Simulation summary

Calculations on nickel substituting for Al at the Σ3 (112)[1-10] symmetric tilt grain boundary in L1₂ Al3Sc (GB solute coverage = 0.61 atoms nm⁻²) with DFT-PBEsol (remark: not checked against measurements) yield a segregation energy from the same sort of site in bulk Al3Sc (negative if bound) (most stable site) of -0.21 eV.